Simulation summary

Crystal	Space group	System	Functional	Defect formation enthalpy ΔHf [eV]
In3AlAs2Sb2	Fmm2	neutral As vacancy, 32-atom cell, from the pure elements	DFT-PBEsol	2.44